compound & system & theory & remark & thermochemical reaction threshold ΔE(0 K) [eV] \\
\hline
the gas-phase ion-pair formation e⁻ + TePh2 → TePh⁻ + Ph⁺ + e⁻ & - & r2SCAN-D4//ωB97X-D3(BJ) & not checked against measurements & 8.65 \\
gas-phase ion-pair formation e⁻ + SiF4(NHMe2) → SiF3(NHMe2)⁺ + F⁻ + e⁻ & - & CCSD(T)//ωB97X-D3(BJ) & not checked against measurements & 8.50 \\
gas-phase dissociative electron attachment e⁻ + ZnEt2(OH2) → ZnEt(OH2)⁻ (as loosely held pieces) + C2H5 & - & CCSD(T)//ωB97X-D3(BJ) & not checked against measurements & 1.90 \\
gas-phase dissociative ionization e⁻ + Ti(MeCp)H3 → TiH3 + MeCp⁺ + 2 e⁻ & - & ωB97M-V//ωB97X-D3(BJ) & not checked against measurements; unsure, as CCSD(T) disagrees; a ground state's spin is unsure & 11.79 \\
gas-phase dissociative electron attachment e⁻ + SeH(NHtBu) → Se(NHtBu) + H⁻ & - & B2GP-PLYP-D3(BJ)//ωB97X-D3(BJ) & not checked against measurements & 2.11 \\
gas-phase dissociative electron attachment e⁻ + InCl2(iPr-amd) → InCl(iPr-amd) + Cl⁻ & iPr-amd: N,N'-diisopropylacetamidinato & ωB97M-V//ωB97X-D3(BJ) & not checked against measurements & 0.53 \\
gas-phase dissociative ionization e⁻ + Ti(NMe2)(OH) → Ti(OH) + NMe2⁺ (rearranged) + 2 e⁻ & - & PBE0-D3(BJ)//ωB97X-D3(BJ) & not checked against measurements; a ground state's spin is unsure & 9.38 \\
gas-phase dissociative ionization e⁻ + HfCl3(hmds) → HfCl2(hmds) + Cl⁺ + 2 e⁻ & hmds: bis(trimethylsilyl)amido & r2SCAN-D4//ωB97X-D3(BJ) & not checked against measurements & 18.25 \\
polar dissociation of an isolated TaCl$_4$(NiPr$_2$) molecule to TaCl$_3$(NiPr$_2$)⁺ and Cl⁻ by electron impact & - & r2SCAN-D4//ωB97X-D3(BJ) & not checked against measurements & 6.28 \\
gas-phase dissociative electron attachment e⁻ + Ge(NMe2)2 → Ge(NMe2) + NMe2⁻ & - & CCSD(T)//ωB97X-D3(BJ) & not checked against measurements & 2.46 \\
the gas-phase dissociative electron attachment e⁻ + Ni(OH)(iPr-amd) → Ni(iPr-amd)⁻ (rearranged) + OH & iPr-amd: N,N'-diisopropylacetamidinato & B2GP-PLYP-D3(BJ)//ωB97X-D3(BJ) & not checked against measurements; lacks the spin-orbit correction & 3.05 \\
gas-phase dissociative ionization e⁻ + Ru(CO)(tBu-dad) → Ru(CO)⁺ + tBu-dad + 2 e⁻ & tBu-dad: 1,4-di-tert-butyl-1,4-diazabutadiene & r2SCAN-D4//ωB97X-D3(BJ) & not checked against measurements; a ground state's spin is unsure & 10.85 \\
gas-phase dissociative ionization e⁻ + IrCp(NCMe) → Ir(NCMe) + Cp⁺ + 2 e⁻ & NCMe: acetonitrile & PBE0-D3(BJ)//ωB97X-D3(BJ) & not checked against measurements & 12.98 \\
gas-phase dissociative ionization e⁻ + In(NMe2)3 → In(NMe2)2 + NMe2⁺ (rearranged) + 2 e⁻ & - & B2GP-PLYP-D3(BJ)//ωB97X-D3(BJ) & not checked against measurements & 8.07 \\
gas-phase dissociative ionization e⁻ + Mg(tBu)2 → Mg(tBu) + tBu⁺ + 2 e⁻ & - & B2GP-PLYP-D3(BJ)//ωB97X-D3(BJ) & not checked against measurements & 8.61 \\
gas-phase dissociative electron attachment e⁻ + PMe2(NEtMe) → PMe(NEtMe) + CH3⁻ & - & PBE0-D3(BJ)//ωB97X-D3(BJ) & not checked against measurements & 2.93 \\
gas-phase dissociative electron attachment e⁻ + LaH(iPr)2 → LaH(iPr)⁻ (rearranged) + iPr & - & r2SCAN-D4//ωB97X-D3(BJ) & not checked against measurements & 1.71 \\
gas-phase dissociative electron attachment e⁻ + HfH(NMe2)2 → HfH(NMe2) + NMe2⁻ & - & PBE0-D3(BJ)//ωB97X-D3(BJ) & not checked against measurements; the spin-orbit correction may lower a closed shell slightly too much & 3.61 \\
gas-phase dissociative ionization e⁻ + SnCl3(NHMe) → SnCl3⁺ + NHMe + 2 e⁻ & - & CCSD(T)//ωB97X-D3(BJ) & not checked against measurements & 11.50 \\
the gas-phase dissociative electron attachment e⁻ + SbH2(OtBu) → SbH(OtBu)⁻ + H & - & B2GP-PLYP-D3(BJ)//ωB97X-D3(BJ) & not checked against measurements & 1.44 \\
gas-phase dissociative ionization e⁻ + TeMe(NHtBu) → TeMe + NHtBu⁺ (rearranged) + 2 e⁻ & - & ωB97M-V//ωB97X-D3(BJ) & not checked against measurements & 6.90 \\
gas-phase dissociative electron attachment e⁻ + Cu(OH)(iPr-amd) → Cu(OH)⁻ + iPr-amd & iPr-amd: N,N'-diisopropylacetamidinato & ωB97M-V//ωB97X-D3(BJ) & not checked against measurements & 1.87 \\
gas-phase dissociative ionization e⁻ + RhCp(NH3) → RhCp + NH3⁺ + 2 e⁻ & - & CCSD(T)//ωB97X-D3(BJ) & not checked against measurements & 11.30 \\
the gas-phase dissociative ionization e⁻ + S(NHMe)(NEtMe) → S(NEtMe)⁺ + NHMe + 2 e⁻ & - & ωB97M-V//ωB97X-D3(BJ) & not checked against measurements & 9.82 \\